[DFT-PBE] KLaRu2O6 (potassium lanthanum ruthenium oxide) in P4/mmm, +1.2% axial strain in the [001] direction: average DOS within approximately ±0.2 eV of the Fermi level = 0.665 states/eV per atom, strain-induced change in total energy = 0.841 meV atom⁻¹, σ_uniaxial (tensile > 0) = 0.892 GPa
[WC] Hf5CN4 in R-3m, -3.6% biaxial strain parallel to (0001): average DOS within approximately ±0.2 eV of the Fermi level = 0.261 states/eV per atom
[WC] α-ThSi2-type LaSi2 in I41/amd, +6.75% shear strain between [110] and [001]: average DOS within approximately ±0.2 eV of the Fermi level = 0.476 states/eV per atom
[DFT-PBEsol] Mg-Au-Ag compound Mg6AuAg in P4/mmm: average DOS within approximately ±0.2 eV of the Fermi level = 0.340 states/eV per atom
[DFT-r2SCAN] HfRhGe (hafnium rhodium germanide) in P-62m, -3% biaxial strain in (0001), no Poisson relaxation: average DOS within approximately ±0.2 eV of the Fermi level = 0.500 states/eV per atom, average in-plane stress (tensile positive) = -15.14 GPa
[DFT-PBEsol] TiPtSi2 (titanium platinum silicide) in Pmn2_1, +0.75% biaxial strain parallel to (001): average DOS within approximately ±0.2 eV of the Fermi level = 0.440 states/eV per atom
[DFT-PBEsol] FeMn2CGa in P4/mmm: average DOS within approximately ±0.2 eV of the Fermi level = 0.874 states/eV per atom, spin polarisation near the Fermi level = -21.77 %, highest spin magnetic moment among all atomic sites = 1.419 μB
[DFT-PBE] vanadium nitride in P-6m2, lattice fixed to that of NbN (remark: doubtful): average DOS within approximately ±0.2 eV of the Fermi level = 0.193 states/eV per atom